Calculations on the Pb$_{\mathrm{Mn}}$ defect in AlCo$_{2}$Mn in Fm-3m (25% Pb doping) with r2SCAN yield a lattice constant a of 5.791 Å, a mean distance from the doped site to its 8 nearest neighbours of 2.573 Å and a change in volume per atom of 7.045 %. Calculations on the Ag$_{\mathrm{In}}$ defect in InNb$_{6}$Ta in Pm-3 (substitution level 1/4) with r2SCAN+SOC yield a density of states within about 0.4 eV of the Fermi level of 1.004 states/eV per atom. With HSE06, we obtain for PbSnTe2 in R3m a formation energy of -0.32 eV/atom. Calculations on V$_{12}$Ge$_{3}$As in Fm-3 with LDA yield a density of states within about 0.4 eV of the Fermi level of 1.241 states/eV per atom. With PBEsol, we obtain for Cr substituting for Zr in ZrSiO4 in I41/amd (1 in 6) a lattice constant a of 6.558 Å, a lattice constant c of 5.980 Å, a mean distance from the doped site to its 8 nearest neighbours of 2.147 Å and a change in volume per atom of -1.896 %. Calculations on Al$_{2}$ScY$_{3}$N$_{6}$ in C2/m with PBEsol yield a calculated band gap of 0.54 eV. With PBEsol, we obtain for a Zn$_{2}$MgSr(11-20) slab in R-3m (9.2 Å slab) a work function of 3.43 eV. Calculations on the Rh$_{\mathrm{Ir}}$ defect in Ga$_{2}$IrCr in Fm-3m (substitution level 1/8) with PET-OMat-S (machine-learned potential) yield a substitution energy of -0.30 eV. With HSE06, we obtain for FrCuF3 in I4/mcm a calculated band gap of 0.00 eV. With MACE-MPA-0 (machine-learned potential), we obtain for the neutral V$_{\mathrm{S}}$ defect (site 5 of 5) in PtSn$_{3}$S$_{5}$Te$_{3}$ in Cm (24-atom supercell, elemental reference states) (remark: doubtful: it includes the strain energy of another functional's geometry) a formation energy of 0.72 eV. Calculations on TiNbZrGe$_{2}$ in Cmmm with TPSS yield a density of states within about 0.4 eV of the Fermi level of 0.641 states/eV per atom. Calculations on RhIrTa in P6$_{3}$/mmc with r2SCAN+SOC yield a density of states within about 0.4 eV of the Fermi level of 0.615 states/eV per atom. With HSE06, we obtain for WMoRh$_{2}$O$_{10}$ in Pmm2 a calculated band gap of 0.00 eV. Calculations on V$_{2}$ZrN$_{4}$ in Cmcm with SOGGA (remark: doubtful: it includes the strain energy of another functional's geometry) yield a formation energy of -1.27 eV/atom. Calculations on a SrBaSi(100) slab in Pnma (16.8 Å slab) with PET-OMat-S+D3(BJ) (machine-learned potential) yield a surface energy of 0.60 J/m2. With PBEsol, we obtain for the O$_{\mathrm{F}}$ defect (5-fold site) in MnRbFrF$_{5}$ in Pmmm (substitution level 1/20) (remark: doubtful: the cell isn't fully relaxed) a calculated widest gap near the Fermi level of 0.879 eV and a calculated gap between filled and empty levels of 0.268 eV. Calculations on the (010) surface of GaTaO4 in Pbcn (5.8 Å film) with MACE-MPA-0 (machine-learned potential) yield a surface energy of 0.41 J/m2. Calculations on Fe$_{2}$Ti$_{4}$As$_{3}$ in Amm2 with r2SCAN+rVV10 (remark: doubtful: it includes the strain energy of another functional's geometry) yield a formation energy of -0.77 eV/atom. Calculations on the neutral V$_{\mathrm{Te}}$ defect in ScTeI in P3m1 (calculated in a cell of 27 atoms) with rVV10 yield a net spin moment of the cell of 2 μB and a largest spin moment on one atom of 0.275 μB. With r2SCAN+rVV10, we obtain for a Cu$_{2}$CaSi(10-10) slab in R-3m (7.1 Å slab) (remark: doubtful: it includes the strain energy of another functional's geometry) a surface energy of 1.56 J/m2. Calculations on a Ga$_{2}$Pt$_{7}$Ba$_{3}$(100) slab in C2/m (4.6 Å slab) with MACE-MPA-0 (machine-learned potential) yield a surface energy of 0.85 J/m2. With HSE06, we obtain for the neutral V$_{\mathrm{Mg}}$ defect (site 1 of 2) in TiTa$_{3}$Mg$_{4}$N$_{8}$ in R-3m (32-atom supercell, elemental reference states) (remark: doubtful: it includes the strain energy of another functional's geometry) a formation energy of 1.68 eV. Calculations on the neutral V$_{\mathrm{C}}$ defect in NbTaCN in P6$_{3}$mc (calculated in a cell of 32 atoms) with r2SCAN yield a density of states within about 0.4 eV of the Fermi level of 0.311 states/eV per atom. With PBEsol, we obtain for the neutral V$_{\mathrm{Rb}}$ defect in ZnMgRb$_{2}$F$_{6}$ in P4/mmm (30-atom supercell, elemental reference states) a formation energy of 6.22 eV.